hydrogen-terminated diamond(100) (2×1), a single H on every dimer atom, etch step (*C)2(*CH)CH + H(g) → (*C)(*CH)CH2 + *C• (H• breaking the C-C back bond), 1.01 nm² supercell / r²SCAN+rVV10 / interatomic C-H distance in the activated complex (bond made by the reaction): 1.38 Å / r‡(C-C), bond cleaved in the reaction: 1.84 Å / lower bound on the imaginary frequency of the transition state: 1271 cm^-1